Calculated properties

When Sc2CCl2 (space group R-3m) is calculated with r2SCAN+rVV10, the formation energy is -1.88 eV/atom.

When La2PbBi (space group Cmcm) is calculated with r²SCAN, the density is 8.12 g/cm³, the energy above competing phases is 13 meV/atom, the cohesive energy is 4.28 eV/atom and the states at Fermi level is 0.49 per eV per atom.